compound  space group  system  theory  remark  highest zone-center phonon [cm-1]
MgHg3Te4  P-43m  -  GGA-PBEsol  without LO-TO splitting  241
B3PAsSb  Imm2  at 9 GPa  r2SCAN meta-GGA  without LO-TO splitting  776
TiSiC2  P-4m2  -  DFT-LDA  without LO-TO splitting  775
BaGeP2S8  C2/m  -  HSE06 hybrid DFT  without LO-TO splitting  621
Sc6In2O  Fm-3m  -  r2SCAN meta-GGA  without LO-TO splitting  399
Zn5S3Te2  I-4m2  -  Stillinger-Weber (force field)  without LO-TO splitting  445
NaMoIn2F6  Fm-3m  -  HSE06 hybrid DFT  without LO-TO splitting  525
CaO2  Immm  -  r2SCAN meta-GGA  without LO-TO splitting  903
FeGe2  P4_2/mnm  -  GGA-PBEsol  without LO-TO splitting  358
SrPtSi3  I4mm  -  HSE06 hybrid DFT  without LO-TO splitting  388
ScIn2Al  P4/mmm  -  HSE06 hybrid DFT  without LO-TO splitting  246
Cu4Si  Cmmm  -  GGA-PBEsol  without LO-TO splitting  378
Ti2PtLiIn2  P-6m2  -  GGA-PBEsol  without LO-TO splitting  413
AlGa3P2Sb2  C2  -3% biaxial strain in the (100) plane  GGA-PBEsol  without LO-TO splitting  438
TiTe2  P6_3mc  +4.5% biaxial strain in the (0001) plane  rVV10  without LO-TO splitting  230
In2GaAlAs3P  Cm  -  GGA-PBEsol  without LO-TO splitting  348